Computed values

ordered In0.5Ga0.5AlO3 (space group R-3), neutral point defect Va(In), 40-atom cell / DFT-r2SCAN / mean radial shift ⟨Δr⟩ of the defect's first neighbours (negative if inward) 0.077 Å / largest displacement magnitude among host-lattice atoms 0.093 Å
CoP2O7 (space group C2) / DFT-HSE06 (remark: doubtful: the run may have ended in a false, metastable or unconverged electronic or spin state) / calculated largest eigenvalue gap in the neighborhood of the Fermi level 0.574 eV / calculated occupied-unoccupied gap 0.000 eV
CdGa2SnO6 (001) (space group C2/c), 5.5 Å film / DFT-HSE06 / mean nearest-neighbour (NN) spacing 1.893 Å / slab thickness between the outermost nuclei 3.922 Å / minimum nearest-neighbour distance 1.835 Å
Mg2Al2Se3Te2 (space group P-3m1) / PBE0 / calculated largest eigenvalue gap in the neighborhood of the Fermi level 3.298 eV / calculated occupied-unoccupied gap 3.298 eV
CdSbO2Cl (space group P21/m) / MACE-MPA-0 (machine-learned potential) (remark: without LO-TO splitting) / top zone-centre optical mode 594 cm^-1
Sr3NiIrO6 (space group R-3c), neutral Ir interstitial, 44-atom cell / DFT-r2SCAN / largest displacement magnitude among host-lattice atoms 1.445 Å
UFeSi (space group Pnma), point defect Zr(U), 25% Zr / DFT-r2SCAN (remark: doubtful) / spin polarisation near the Fermi level 29.68 % / total magnetic moment per cell 2.143 μ_B / largest local spin magnetic moment μ_spin 1.975 μ_B
Mg3Sn5O8 (space group Cmm2) / HSE06+D3 / calculated smallest direct gap 1.402 eV
Mg2RuFeO6 (space group R3), neutral point defect Va(Mg) (site 1 of 2), 40-atom cell / SCAN+rVV10 / total magnetic moment per cell 30 μ_B / largest local spin magnetic moment μ_spin 4.027 μ_B
VBr2 (space group P-3m1), neutral He interstitial, 27-atom cell / r²SCAN+D3(BJ) (remark: not the ground state) / largest displacement magnitude among host-lattice atoms 0.034 Å
BaLa2RuO6 (space group R-3) / DFT-HSE06 / unit-cell parameter a 6.264 Å / cell parameter along the c axis 14.02 Å
Ti2SiGe3 (space group C222), Al substituting for Si, 1 in 6 / DFT (LDA) / D(E) averaged from about 0.4 eV below to about 0.4 eV above E_F 0.420 states/eV per atom
NbS2H, point defect Te(S) in a sheet, 1 in 18 / HSEsol (remark: doubtful) / conduction band minimum below the vacuum level 4.1 eV
Ba2MgAg7 (space group P-4m2), point defect Ca(Mg), 1 in 4 / DFT-PBEsol / D(E) averaged from about 0.4 eV below to about 0.4 eV above E_F 0.408 states/eV per atom
In7P2As4Sb (space group P1), neutral point defect As(P) (site 2 of 2), 42-atom cell, from the pure elements / r²SCAN+SOC (remark: doubtful: it includes the strain energy of another functional's geometry) / formation enthalpy -0.1 eV
scandium aluminate perovskite (100) (space group Pnma), 10.4 Å film / DFT-PBEsol / conduction band minimum below the vacuum level 3.2 eV